DFT-LDA predicts that Ag2PbPBr in Cmmm (on the lattice of K2PbPBr) (remark: doubtful) has a N(E) within ~0.2 eV of EF of 0.482 states/eV per atom.